an O vacancy with added 2 F near the interface of monoclinic HfO2(001) on amorphous SiO2, 2.0 Å into the amorphous SiO2 from interface 1 | DFT (r2SCAN) (remark: one site in one model; not checked against measurements) | binding energy (positive if bound) relative to 2 separate atoms of interstitial F 4.7 Å into the amorphous SiO2 (Fermi level at the VBM of monoclinic HfO2): 4.71 eV | binding energy (positive if bound) relative to 2 separate atoms of interstitial F 4.7 Å into the amorphous SiO2 (Fermi level at mid-gap of monoclinic HfO2): 4.71 eV